Calculated properties

Calculations on SiGe (F-43m) with C on 6.25% of the Ge sites (1.5×10²¹ cm⁻³) (ordered alloy, periodic array of neutral dopants, at the undoped r2SCAN lattice, no spin-orbit coupling) with LAK on r2SCAN geometries (remark: not checked against measurements) yield a number of mobile carriers per dopant in the bands of the host of 0.00. With TASK on r2SCAN geometries, we obtain for β-Ga2O3 (C2/m) with 4.17% Sc occupancy of the Ga sublattice (N_Sc = 1.6×10²¹ cm⁻³) (uncharged dopants in a regular array, each next to 6 oxygen atoms, r2SCAN lattice as before doping, mirror-only site symmetry, SOC ignored) (remark: not checked against measurements) a number of mobile carriers per dopant in the bands of the host of 0.00. With LAK on r2SCAN geometries, we obtain for InGaZnO4 (R3m) with Sb on 6.25% of the In sites (7.7×10²⁰ cm⁻³) (crystal with Ga and Zn in separate layers, periodic array of neutral dopants, at the undoped r2SCAN lattice, no spin-orbit coupling) (remark: not checked against measurements; one dopant per cell can't show mixed charge states) a number of mobile carriers per dopant in the bands of the host of 0.00. Calculations on InGaZnO4 (R3m) with Se on 2.78% of the O sites (1.4×10²¹ cm⁻³) (crystal with Ga and Zn in separate layers, periodic array of neutral dopants, site beside 1 Ga and 3 Zn, at the undoped r2SCAN lattice, site symmetry m, no spin-orbit coupling) with LAK on r2SCAN geometries (remark: not checked against measurements; another form is close in energy, and other methods may prefer it) yield a number of mobile carriers per dopant in the bands of the host of 0.00.